First-principles data

| Compound | Space group | Method | 4p orbital population per Se atom (occupied states) | Occupied Se 4p band centre relative to the VBM [eV] |
|---|---|---|---|---|
| Bi4GeSe7 | P-3m1 | r2SCAN+rVV10 | 4.5 | -2.55 |